Simulation summary

Within r²SCAN+U, MnZn$_{4}$O$_{5}$ (P3m1) (for T = 300 K) is found to have a 3rd-order/2nd-order force ratio in percent for thermal displacements with classical statistics of 22 and a percentage share of four-phonon interactions in the scattering of heat-conducting phonons of 17. Al$_{2}$CaSiO$_{6}$ (Cc) (for T = 300 K) was studied in DFT-r2SCAN, where its 3rd-order/2nd-order force ratio in percent for thermal displacements with classical statistics equals 13, its percentage share of four-phonon interactions in the scattering of heat-conducting phonons equals 4 and its Wigner coherence term as a percentage of total κ$_{L}$ equals 7. VAg$_{3}$Se$_{2}$S$_{2}$ (Cmm2) (for T = 300 K) was studied in r²SCAN+rVV10, where its 3rd-order/2nd-order force ratio in percent for thermal displacements with classical statistics equals 22, its percentage share of four-phonon interactions in the scattering of heat-conducting phonons equals 42 and its Wigner coherence term as a percentage of total κ$_{L}$ equals 8. Li$_{2}$CoSiO$_{4}$ (lithium cobalt silicate) (Pna2$_{1}$) (for T = 300 K) was studied in r²SCAN+U, where its 3rd-order/2nd-order force ratio in percent for thermal displacements with classical statistics equals 17, its percentage share of four-phonon interactions in the scattering of heat-conducting phonons equals 5 and its Wigner coherence term as a percentage of total κ$_{L}$ equals 3. marcasite iron disulfide (Pnnm) (for T = 600 K) was studied in DFT-r2SCAN, where its 3rd-order/2nd-order force ratio in percent for thermal displacements with classical statistics equals 14, its percentage share of four-phonon interactions in the scattering of heat-conducting phonons equals 14 and its Wigner coherence term as a percentage of total κ$_{L}$ equals 1. Within r²SCAN+rVV10, In2TeS2 (I41md) (at 600 K) is found to have a 3rd-order/2nd-order force ratio in percent for thermal displacements with classical statistics of 28, a percentage share of four-phonon interactions in the scattering of heat-conducting phonons of 31 and a Wigner coherence term as a percentage of total κ$_{L}$ of 14. Within r²SCAN+U, MoAlO$_{4}$ (Cmmm) (for T = 300 K) is found to have a 3rd-order/2nd-order force ratio in percent for thermal displacements with classical statistics of 13, a percentage share of four-phonon interactions in the scattering of heat-conducting phonons of 5 and a Wigner coherence term as a percentage of total κ$_{L}$ of 2. Within DFT-r2SCAN, PdF4 (Fdd2) (at 600 K) is found to have a 3rd-order/2nd-order force ratio in percent for thermal displacements with classical statistics of 24, a percentage share of four-phonon interactions in the scattering of heat-conducting phonons of 25 and a Wigner coherence term as a percentage of total κ$_{L}$ of 17. Within r²SCAN+rVV10, LaI$_{3}$ (lanthanum iodide) (Cmcm) (for T = 300 K) is found to have a 3rd-order/2nd-order force ratio in percent for thermal displacements with classical statistics of 18, a percentage share of four-phonon interactions in the scattering of heat-conducting phonons of 7 and a Wigner coherence term as a percentage of total κ$_{L}$ of 6. BiAgSr$_{2}$O$_{6}$ (P2$_{1}$/c) (for T = 600 K) was studied in DFT-r2SCAN, where its 3rd-order/2nd-order force ratio in percent for thermal displacements with classical statistics equals 26, its percentage share of four-phonon interactions in the scattering of heat-conducting phonons equals 12 and its Wigner coherence term as a percentage of total κ$_{L}$ equals 21. Within DFT-r2SCAN, RuCa$_{2}$SbO$_{6}$ (P2$_{1}$/c) (for T = 300 K) is found to have a 3rd-order/2nd-order force ratio in percent for thermal displacements with classical statistics of 17, a percentage share of four-phonon interactions in the scattering of heat-conducting phonons of 10 and a Wigner coherence term as a percentage of total κ$_{L}$ of 8. Within r²SCAN+U, InNiF$_{6}$ (P$\bar{1}$) (for T = 600 K) is found to have a 3rd-order/2nd-order force ratio in percent for thermal displacements with classical statistics of 28, a percentage share of four-phonon interactions in the scattering of heat-conducting phonons of 19 and a Wigner coherence term as a percentage of total κ$_{L}$ of 18. Within DFT-r2SCAN, Al$_{4}$BaSb$_{2}$O$_{12}$ (I4/m) (for T = 300 K) is found to have a 3rd-order/2nd-order force ratio in percent for thermal displacements with classical statistics of 11, a percentage share of four-phonon interactions in the scattering of heat-conducting phonons of 3 and a Wigner coherence term as a percentage of total κ$_{L}$ of 6. ZnCu$_{2}$O$_{4}$ (I4$_{1}$/amd) (for T = 600 K) was studied in DFT-r2SCAN, where its 3rd-order/2nd-order force ratio in percent for thermal displacements with classical statistics equals 24, its percentage share of four-phonon interactions in the scattering of heat-conducting phonons equals 13 and its Wigner coherence term as a percentage of total κ$_{L}$ equals 6. RuAsO$_{4}$ (I4$_{1}$md) (for T = 300 K) was studied in DFT-r2SCAN, where its 3rd-order/2nd-order force ratio in percent for thermal displacements with classical statistics equals 12, its percentage share of four-phonon interactions in the scattering of heat-conducting phonons equals 8 and its Wigner coherence term as a percentage of total κ$_{L}$ equals 3. CuNa$_{2}$F$_{4}$ (P2$_{1}$/c) (for T = 300 K) was studied in DFT-r2SCAN, where its 3rd-order/2nd-order force ratio in percent for thermal displacements with classical statistics equals 25, its percentage share of four-phonon interactions in the scattering of heat-conducting phonons equals 16 and its Wigner coherence term as a percentage of total κ$_{L}$ equals 21. zinc-blende manganese sulfide (for T = 300 K) was studied in DFT-r2SCAN, where its 3rd-order/2nd-order force ratio in percent for thermal displacements with classical statistics equals 24, its percentage share of four-phonon interactions in the scattering of heat-conducting phonons equals 35 and its Wigner coherence term as a percentage of total κ$_{L}$ equals 1. Within DFT-r2SCAN, V$_{2}$BiYO$_{8}$ (I$\bar{4}$m2) (for T = 600 K) is found to have a 3rd-order/2nd-order force ratio in percent for thermal displacements with classical statistics of 20, a percentage share of four-phonon interactions in the scattering of heat-conducting phonons of 19 and a Wigner coherence term as a percentage of total κ$_{L}$ of 30. NbKS$_{2}$ (P6$_{3}$/mmc) (for T = 300 K) was studied in DFT-r2SCAN, where its 3rd-order/2nd-order force ratio in percent for thermal displacements with classical statistics equals 15, its percentage share of four-phonon interactions in the scattering of heat-conducting phonons equals 9 and its Wigner coherence term as a percentage of total κ$_{L}$ equals 1. Within r²SCAN+rVV10, KNdS2 (R-3m) (at 300 K) is found to have a 3rd-order/2nd-order force ratio in percent for thermal displacements with classical statistics of 21, a percentage share of four-phonon interactions in the scattering of heat-conducting phonons of 8 and a Wigner coherence term as a percentage of total κ$_{L}$ of 2. Within DFT-r2SCAN, MnRh2Se4 (Fd-3m) (at 300 K) is found to have a 3rd-order/2nd-order force ratio in percent for thermal displacements with classical statistics of 16, a percentage share of four-phonon interactions in the scattering of heat-conducting phonons of 4 and a Wigner coherence term as a percentage of total κ$_{L}$ of 2. nalipoite (Li$_{2}$NaPO$_{4}$) (for T = 600 K) was studied in DFT-r2SCAN, where its 3rd-order/2nd-order force ratio in percent for thermal displacements with classical statistics equals 21, its percentage share of four-phonon interactions in the scattering of heat-conducting phonons equals 26 and its Wigner coherence term as a percentage of total κ$_{L}$ equals 34. Within DFT-r2SCAN, BaSbO$_{2}$Cl (Cmcm) (for T = 300 K) is found to have a 3rd-order/2nd-order force ratio in percent for thermal displacements with classical statistics of 16, a percentage share of four-phonon interactions in the scattering of heat-conducting phonons of 7 and a Wigner coherence term as a percentage of total κ$_{L}$ of 4. Within DFT-r2SCAN, VTaCu$_{6}$S$_{8}$ (P$\bar{4}$m2) (for T = 300 K) is found to have a 3rd-order/2nd-order force ratio in percent for thermal displacements with classical statistics of 19, a percentage share of four-phonon interactions in the scattering of heat-conducting phonons of 12 and a Wigner coherence term as a percentage of total κ$_{L}$ of 2.